According to DFT (PBEsol), HgHF in P4/nmm has an E$_f$ of -0.39 eV atom⁻¹.
According to DFT (PBEsol), Cu$_2$SO$_3$ in P2$_1$/c, #14 has an optical transition energy (median) of 5.353 eV.
At the MACE-MPA-0 (machine-learned potential) level, Mo$_2$RhNi$_8$ in C2/m, #12 shows a Hill shear modulus of 94.18 GPa, a VRH Young's modulus of 247.3 GPa, a Poisson's ratio (Hill) of 0.313, a speed of sound (longitudinal, polycrystalline) of 6.008 km/s, a transverse sound velocity v$_t$ of the polycrystalline aggregate of 3.136 km/s and an elastic Debye temperature θ$_D$ of 455.6 K.
According to optPBE-vdW, OsBi$_6$O$_{12}$ in R$\bar{3}$, #148 has an electronic density of states near the Fermi level (within about 0.4 eV) of 0.336 states/eV per atom.
According to DFT-LDA, TeOBr$_4$ in I4/m, #87 (remark: doubtful: it includes the strain energy of another functional's geometry) has an E$_f$ of -0.58 eV atom⁻¹.
According to TPSS, CaPbTe$_2$ in P4/mmm, #123 has an E$_f$ of -1.08 eV atom⁻¹.
According to vdW-DF-cx, Cu2ZnGeTe4 in I-42m (+1% biaxial strain in the (110) plane) has a calculated band gap of 0.00 eV.
According to r2SCAN meta-GGA, P$_2$S$_2$Se in Immm, #71 has an E$_f$ of 0.18 eV atom⁻¹.
At the MACE-MPA-0 (machine-learned potential) level, LaCe$_5$IrSe$_2$ in Amm2, #38 shows a Hill shear modulus of 25.89 GPa, a VRH Young's modulus of 66.32 GPa, a Poisson's ratio (Hill) of 0.281, a speed of sound (longitudinal, polycrystalline) of 3.144 km/s, a transverse sound velocity v$_t$ of the polycrystalline aggregate of 1.736 km/s and an elastic Debye temperature θ$_D$ of 195.5 K.
At the HSE06 hybrid DFT level, Y$_3$O in P6$_3$22, #182 shows a volume of 23.6 Å^3/atom.
According to r2SCAN meta-GGA, In$_2$Ti$_2$O$_7$ in C2/m, #12 has an E$_f$ of -2.65 eV atom⁻¹.
At the DFT (PBEsol) level, CdZn2Se3 in P3m1 (remark: doubtful) shows a static k value of 11.3.